Crystal	Functional	Remark	Activation barrier relative to the adsorbed reactant [eV]
the reaction CH3N(CH3)CH2CHN(CH3)CH3* → CH3N(CH3)CHCHN(CH3)CH3* + H* on Co(0001)	rev-vdW-DF2	this method missed its lab check	0.43